Calculated properties

r²SCAN gives an O atom (bonded to 3 In and 1 Ga; to 2 In and 1 Ga without the defect; 3.96 Å from the defect) at interstitial H (charge -1; as a hydroxyl; nearest metals Ga at 2.3 Å, Ga at 2.5 Å, In at 2.6 Å, In at 3.1 Å and In at 3.2 Å) in amorphous 3:2:1 indium-gallium-zinc oxide (remark: such values missed their lab check; a learned potential made the glass; metals trap two of the electrons, and in HSE06 such forms are almost never as stable as charge +1; includes a lasting rearrangement of the glass) a nuclear quadrupole coupling constant C_Q of ¹⁷O of -2.02 MHz and a quadrupolar asymmetry of 0.86.
HSE06 on r2SCAN geometries gives an O atom (bonded to 2 Ga and 1 Zn at 1.83 to 2.00 Å) (the lower in coupling of 2 such) in Ga-Zn-O in the amorphous phase (Ga:Zn at. ratio 1:2) (defect-free, quenched sample 4) (remark: such values missed their lab check; a learned potential made the glass) a nuclear quadrupole coupling constant C_Q of ¹⁷O of 4.56 MHz.